amorphous multicomponent oxide with In, Ga and Zn cations in a mole ratio of 2:3:1, Ga atom (bonded to 4 O; 2.71 Å from the defect) at interstitial H (charge -1; as a hydroxyl; nearest metals Ga at 2.3 Å, Ga at 2.3 Å, Ga at 2.7 Å, In at 2.8 Å and In at 2.9 Å) by LAK on r2SCAN geometries (remark: such values missed their lab check; a learned potential made the glass; metals trap two of the electrons, and in HSE06 such forms are almost never as stable as charge +1; the sign means little, as η is near 1) -> quadrupole coupling C_Q of ⁷¹Ga 12.4 MHz
ordered Hf₀.₅Zr₀.₅O₂ in Pc, no. 7, F–W defect pair (F_{O}–W_{Hf}), polar orthorhombic phase, Hf and Zr in alternate (001) planes, charge -1, spin 1, on the O site with 2 Hf and 1 Zr at a mean 2.11 Å, about C1 symmetry, nucleus: Zr with 7 O at 2.07 to 2.34 Å and 1 W at 2.81 Å, 2.81 Å from the atom with the most spin by DD-PBE0 on HSE06 geometries -> net spin on the atom (in its Voronoi cell) -0.084 electrons
adsorbate-free bixbyite-structure In₂O₃(111), band of the Hf-Cl stretch of Cl bonded to Hf (mixed with the In-O stretch of O bonded to Hf and two In; the higher in wavenumber of 2 such; one mode per cell) at the reacting site after the step HfCl4 → HfCl3* + Cl*, 1.8 nm² per periodic cell by PBEsol (remark: the product may have lower forms) -> mean length of the stretching bonds 2.311 Å
In-Ga-O in the amorphous phase (In:Ga at. ratio 3:1), In atom (with a share of the trapped electrons; neighbours O at 2.24, 2.25, 2.30 and 2.33 Å; nearest metal In at 3.01 Å; 1.65 Å from the defect) at an O vacancy (charge 0; the missing O was bonded to 3 In and 1 Ga; nearest metals In at 1.7 Å, In at 2.0 Å, Ga at 2.4 Å, In at 2.7 Å and In at 3.6 Å) by HSE06 on r2SCAN geometries (remark: such values missed their lab check, which had only other elements; a learned potential made the glass) -> quadrupole coupling C_Q of ¹¹⁵In -226 MHz, field-gradient asymmetry η 0.29
orthorhombic germanium selenide, I replacing Se (I_{Se}) by r2SCAN+rVV10 with HSE06 band edges (remark: a further charge may be stable; this method missed its lab check) -> only stable charge 1 e
tetragonal germanium dioxide, As–N defect pair (As_{Ge}–N_{O}), charge +1, spin 1/2, about Cs symmetry, nucleus: As with 5 O at 1.81 to 1.86 Å and 1 N at 1.88 Å, part of the defect, 1.88 Å from the atom with the most spin by PBEsol on HSE06 geometries -> quadrupole coupling eQVzz/h of ⁷⁵As -62.3 MHz, net spin on the atom (in its Voronoi cell) -0.006 electrons
rutile TiO2 in P42/mnm, Ta on Ti's site, charge 0, spin 1/2, about C2v symmetry, nucleus: Ti with 6 O at 1.92 to 2.00 Å, 3.56 Å from the atom with the most spin, mean of 2 alike by DD-PBE0 on HSE06 geometries (remark: hardly checked against measurements for such a metal; the defect's images may have set the spin's place; the orbital term is left out, and may be large) -> axial ⁴⁷Ti hyperfine coupling b (A∥ = a + 2b) -0.42 MHz
stibnite Sb2S3 in Pnma, As on S's site, on the 4c site with 3 Sb neighbours at a mean 2.72 Å by r2SCAN+rVV10 -> distance from the As atom to its nearest neighbour, S (charge +5) 2.26 Å, displacement of the As atom from the lattice site (charge +5) 2.19 Å, distance from the As atom to its nearest neighbour, Sb (charge -1) 2.63 Å, displacement of the As atom from the lattice site (charge -1) 0.20 Å
4H-silicon carbide, C–Ti defect pair (C_{Si}–Ti_{Si}), 4H polytype, charge -1, spin 1/2, on the quasi-cubic site of Si and the quasi-cubic site of Si, about C1 symmetry, nucleus: Si with 4 C at 1.83 to 1.90 Å, 3.15 Å from the atom with the most spin by r2SCAN on HSE06 geometries (remark: rough, as it's sensitive to the k-mesh; the isotropic part lacks core polarization) -> isotropic ²⁹Si hyperfine coupling a -42.2 MHz, axial ²⁹Si hyperfine coupling b (A∥ = a + 2b) -1.13 MHz
Ge-Ge bond oxidation of Ge(GeH₃)(SiH₃)(OH)-GeH₃ (SiGe cluster model) by peracetic acid in aqueous solution, oxidation by a one-step mechanism, 1 mol dm⁻³ etchant, 3 explicit water molecules added by ωB97M-V/C-PCM//B3LYP-D4 (remark: this method missed its lab check; ωB97M-V's barriers for Ge and SiGe are far above those from measured etch rates) -> log10 of the Eyring rate per bond in s⁻¹ (25 °C, 1 mol/L of etchant) -9.4
a single Nb adatom on bare MgO(100) by HSE06//r2SCAN+rVV10 (remark: the same calculation in r2SCAN+rVV10 missed its lab check on barriers) -> hopping diffusion barrier in the easiest direction 0.574 eV
reaction Ru(EtCp)2* → Ru(EtCp)* + (EtCp)* on Ru(0001) precovered with 3.8 CO per nm², slab cell with a surface area of 1.59 nm² by optB88-vdW//rev-vdW-DF2 (remark: the same calculation in rev-vdW-DF2 missed its lab check on clean surfaces' barriers; the saddle is mainly another motion than the bond's breaking) -> activation barrier from the adsorbed reactant 1.27 eV
α-cristobalite SiO₂(101) slab with 4.9 single Si–OH groups per square nanometer of surface, reaction O-SiMe2Cl* + NH3 → O-SiMe2(NH2)* + HCl (co-reactant's ligand exchange; following O-H* + SiMe2Cl2 → O-SiMe2Cl* + HCl; the grafted Si is bonded to one O of the surface), A_cell = 1.63 nm² by RPBE//r2SCAN+rVV10 (remark: r2SCAN+rVV10 missed its lab check on barriers; a higher saddle may lie on the way) -> activation barrier (from the adsorbed state) 1.01 eV, transition-state energy (relative to the separated reactants) 0.71 eV, reverse barrier (from an intermediate) 0.80 eV, overall barrier (largest rise from any state to a later one, desorption included) 1.01 eV
amorphous multicomponent oxide with In, Ga and Zn cations in a mole ratio of 1:3:6, Zn atom (neighbours O at 1.86, 1.89 and 1.93 Å; nearest metal Ga at 2.98 Å; 3.65 Å from the defect) at interstitial H (charge +1; as a hydroxyl; nearest metals Zn at 2.2 Å, Zn at 2.4 Å, Ga at 2.4 Å, In at 2.7 Å and Zn at 2.8 Å) by HSE06 on r2SCAN geometries (remark: such values missed their lab check; a learned potential made the glass) -> quadrupole coupling C_Q of ⁶⁷Zn 53.0 MHz, field-gradient asymmetry η 0.29
F-doped amorphous In-Zn-O (one F_O, In:Zn = 1:1) by HISS (remark: a learned potential made the glass; not checked against measurements; the sites that gave a value needn't be typical; some of the neutral vacancies are shallow in r2SCAN, and may ionise in a larger cell) -> standard deviation over sites of the Fermi level, counted upwards from the conduction band minimum, at which the ion takes two electrons and parts into a neutral O vacancy and a distant ion (charge +1) 0.27 eV
rhombohedral barium titanate, Mo replacing Ti (Mo_{Ti}), Δμi = 0 for all elements, relative to the elemental phases by HSE06 (remark: a hybrid suits this metal reservoir poorly; not checked against measurements) -> formation energy with Fermi level in mid gap 2.85 eV, most stable charge with Fermi level in mid gap 2 e, formation energy with Fermi level at valence band top (charge +2) -1.31 eV, formation energy with Fermi level at valence band top (charge +1) 1.29 eV, formation energy with Fermi level at valence band top (charge 0) 4.17 eV, formation energy with Fermi level at valence band top (charge -1) 7.12 eV
gas-phase dissociative electron attachment e⁻ + Zr(NHtBu)(OMe)3 → Zr(OMe)3 + NHtBu⁻ by r2SCAN-D4//ωB97X-D3(BJ) (remark: not checked against measurements) -> thermochemical threshold energy at 0 K 3.14 eV
GaN (gallium nitride), Ni replacing Ga (Ni_{Ga}), defect conc. 1E20/cm3, q = -1, 2 unpaired e⁻, directional avg., excl. free-carrier scattering by r2SCAN + T-matrix and Boltzmann transport (remark: this method missed its lab check on dopants that give free carriers; the defect's scattering is probably a little low; leaves out scattering by the defect's spin or reorientation) -> lattice thermal conductivity at 300 K (with only the defect's force-constant change) 124 W/(m K)
the gas-phase abstraction Ir(cod)Cp + CH3 → Ir(cyclo[CH2CH2CHCHCH2CHCHCH])Cp + CH4, cod: 1,5-cyclooctadiene by transition-state theory with Eckart tunneling on r2SCAN-D4//ωB97X-D3(BJ) (remark: not checked against measurements) -> log10 of the rate constant in cm³ molecule⁻¹ s⁻¹ (100 °C, high-pressure limit) -15.5, log10 of the rate constant in cm³ molecule⁻¹ s⁻¹ (200 °C, high-pressure limit) -15.2, log10 of the rate constant in cm³ molecule⁻¹ s⁻¹ (300 °C, high-pressure limit) -14.8, log10 of the rate constant in cm³ molecule⁻¹ s⁻¹ (400 °C, high-pressure limit) -14.6
N diffusion along the coincidence interface of Ru(0001) with Si-terminated 3C-SiC(111), periodic interface cell with 4:3 surface cells, 30° between the lattices, SiC strain 1.4% × 1.4% by PBEsol (remark: the same calculation in r2SCAN missed its lab check; an idealized interface) -> migration barrier of the interstitial N (along [2-1-10]) 1.66 eV, migration barrier of the interstitial N (along [01-10]) 1.66 eV
Si (silicon), S–Sb defect pair (S_{Si}–Sb_{Si}), μ_tot(q = +1) = 0 μB, μ_tot(q = 0) = 1 μB by DD-r2SCAN (remark: it has rearranged away from the named sites; such barriers missed their lab check, and real ones can be far lower) -> Marcus capture barrier (electron capture at charge +1) 0.08 eV
In-Ga-O in the amorphous phase (In:Ga at. ratio 2:1), O atom (bonded to 3 In; 3.56 Å from the defect) at an O vacancy (charge 0; the missing O was bonded to 2 In and 1 Ga; nearest metals Ga at 1.5 Å, In at 1.9 Å, In at 2.4 Å, In at 3.2 Å and Ga at 3.3 Å) by LAK on r2SCAN geometries (remark: such values missed their lab check; a learned potential made the glass) -> quadrupole coupling C_Q of ¹⁷O 5.88 MHz
In-Zn-O in the amorphous phase (In:Zn at. ratio 1:3), O atom (bonded to 2 In and 2 Zn at 1.95 to 2.27 Å), defect-free, melt-quenched sample 6 by HSE06 on r2SCAN geometries (remark: such values missed their lab check; a learned potential made the glass) -> quadrupole coupling C_Q of ¹⁷O 2.72 MHz
NiAl in Pm-3m, K migration by the vacancy mechanism, on Ni's site, paired with a vacancy of Ni by RPBE on r2SCAN geometries (remark: the same calculation in r2SCAN missed its lab check; may not be converged with the cell's size; an upper bound) -> activation energy of diffusion at a fixed vacancy concentration 2.20 eV